Computed values

When In_2 on clean MgO(100) (lowest form found, unreacted with the surface) is calculated with r2SCAN+rVV10 (remark: this method missed its lab check), the binding energy per atom against isolated adatoms (positive if bound) is 0.63 eV, the energy to detach one atom as an isolated adatom is 1.26 eV and the binding energy per atom against free atoms (positive if bound) is 1.52 eV.
When N on O's site in rutile SnO2 in P42/mnm (charge +3, spin 1, about C1 symmetry, nucleus: O with 3 Sn at 2.05 to 2.09 Å, 2.55 Å from the atom with the most spin) is calculated with PBEsol on HSE06 geometries (remark: this charge is never the stable one), the isotropic ¹⁷O hyperfine coupling a is -7.22 MHz, the axial ¹⁷O hyperfine coupling b (A∥ = a + 2b) is -5.81 MHz, the quadrupole coupling eQVzz/h of ¹⁷O is 6.00 MHz and the net spin on the atom (in its Voronoi cell) is 0.071 electrons.
When the gas-phase oxidative addition MoCp(CO)(NO) + CH3CH2I → Mo(C2H5)CpI(CO)(NO) is calculated with transition-state theory with Eckart tunneling on ωB97M-V//ωB97X-D3(BJ) (ωB97X-V for some structures) (remark: this method missed its lab check on rates; may be far slower at low pressure; backside and radical paths weren't searched), the log10 of the rate constant in cm³ molecule⁻¹ s⁻¹ (100 °C, high-pressure limit) is -17.8, the log10 of the rate constant in cm³ molecule⁻¹ s⁻¹ (200 °C, high-pressure limit) is -17.4, the log10 of the rate constant in cm³ molecule⁻¹ s⁻¹ (300 °C, high-pressure limit) is -17.1 and the log10 of the rate constant in cm³ molecule⁻¹ s⁻¹ (400 °C, high-pressure limit) is -16.8.
We ran r2SCAN with HSE06 band edges on the Au_{i} defect in α-quartz SiO2 in P3221 (remark: a lower state may be missing; spin-orbit coupling matters here, and is left out; less sure for a partly filled d or f shell; the host's gap may be too narrow) and found that its transition level above valence band (+1/-1) is 4.96 eV and its transition level below conduction band (+1/-1) is 2.84 eV.
We ran r2SCAN+rVV10 on the band of the Si-H stretch of SiH bonded to three Si (2 modes per cell) at the reacting site before the step SiH2CH3* → SiH* + CH4(g) (at two bonded surface atoms (Si-SiH2CH3 and Si-H)) on otherwise H-terminated Si(110) (1.3 nm² cell) and found that its harmonic wavenumber (intensity-weighted mean) is 2153 cm-1, its anharmonic wavenumber (Morse estimate) is 2073 cm-1 and its harmonic wavenumber with D in place of H is 1548 cm-1.
When the reaction CH3CH* → CH2CH* + H* on Al-terminated Al3Ta(110) is calculated with RPBE//rev-vdW-DF2 (remark: not checked against measurements), the reaction energy (each species adsorbed separately) is 0.76 eV.
When *MoOF3 → *MoOF2 + *F over Mo(321) is calculated with harmonic transition-state theory on RPBE//rev-vdW-DF2, the log10 of the forward rate constant in s⁻¹ (200 °C) is 13.0, the log10 of the forward rate constant in s⁻¹ (300 °C) is 13.1, the log10 of the forward rate constant in s⁻¹ (400 °C) is 13.1 and the log10 of the backward rate constant in s⁻¹ (300 °C, per site at unit coverages) is 4.3.
We ran PBEsol on the anatase polymorph of TiO2 with 1 Al and 1 Sb incorporated substitutionally at Ti sites for every 8 formula units (lowest arrangement found, stress-free, space group P-42m, the ideal anatase cell's axes a ≤ b) (remark: the same calculation in PBEsol on the r2SCAN+rVV10 structure missed its lab check) and found that its optical permittivity along a is 5.98, its optical permittivity along b is 5.98 and its optical permittivity along c is 5.59.
We ran DD-RSH-CAM on interstitial C in cristobalite-like GeSe2 in I-42d and found that its distance from the C atom to its nearest neighbour, Se (charge +2) is 1.79 Å, its distance from the C atom to its nearest neighbour, Se (charge 0) is 1.74 Å, its distance from the C atom to its nearest neighbour, Se (charge -1) is 1.80 Å and its distance from the C atom to its nearest neighbour, Se (charge -2) is 1.81 Å.
When [Sn(H2O)5]²⁺ + SO4²⁻ = [Sn(SO4)(H2O)3] + 2 H2O (aqueous) (ligand, in any protonation state: sulfate) is calculated with DLPNO-CCSD(T)/CBS//B3LYP-D4 plus ωB97M-V/SMD solvation with no outer waters (remark: the same calculation in ωB97M-V/SMD missed its lab check; the method's mean absolute error on like measurements is 9.5 log units), the log10 of the binding constant at 25 °C is 16.7.
When aqueous [Ti(C6H5O3)(OH)3(H2O)] (distorted octahedral, singlet, ligand bound by 1 carbonyl O and 1 phenolic O; ligand, in any protonation state: maltolate) is calculated with B3LYP-D4/C-PCM with no outer waters, the highest harmonic wavenumber is 3833 cm-1.
We ran B3LYP-D4/C-PCM with no outer waters on the aqueous [RuF5(OH)]²⁻ ion (octahedral, triplet) and found that its shortest bond length from Ru to F is 1.916 Å, its longest bond length from Ru to F is 2.010 Å and its bond length from Ru to hydroxide is 1.943 Å.
When H_i in the interfacial region of Si3N4 on Si(001) (0.5 Å into the Si from interface 1, bonded to 1 N at charge +1, bonded to 2 Si at charge -1, Fermi level at the VBM of Si, against H2 molecules) is calculated with HSE06 (remark: one site in one model; not checked against measurements), the formation energy (charge +1) is -0.59 eV and the formation energy (charge -1) is 1.83 eV.
We ran optB88-vdW//rev-vdW-DF2 on the reaction CH3N* → CH2N* + H* on Si-terminated Mo3Si(110) (remark: the same calculation in rev-vdW-DF2 missed its lab check) and found that its activation barrier from the adsorbed reactant is 0.96 eV.
When *PFO → *PF + *O over Ru(0001) is calculated with r2SCAN+rVV10//rev-vdW-DF2 (remark: not checked against measurements), the reaction energy (each species adsorbed separately) is -0.73 eV.
We ran transition-state theory on rev-vdW-DF2//r2SCAN+rVV10 on the reaction [C5H7O2]* + Ru(cymene)(chd) → [C5H7O2]Ru(cymene)* + chd (Ru(cymene)(chd) = (1,3-cyclohexadiene)(p-cymene)ruthenium) at a full inhibitor layer of acetylacetone (enol) (bound by Hacac + NH2* → C5H7O2* + NH3; 3.4 per nm²) on amorphous Si3N4 with 4.3 NH2 and 4.3 NH per nm² (1.16 nm² cell, gas at 10 Pa) (remark: not checked against measurements; its edge-sharing tetrahedra may be unusually reactive; no saddle was found; one patch of a glass that a learned potential made; the products lie above the transition state; the slab has a lower form; with estimated vibrations) and found that its log10 of the net rate per site in s⁻¹, ignoring competing reactions (150 °C) is -24.6, its log10 of the net rate per site in s⁻¹, ignoring competing reactions (250 °C) is -19.9 and its log10 of the net rate per site in s⁻¹, ignoring competing reactions (350 °C) is -16.7.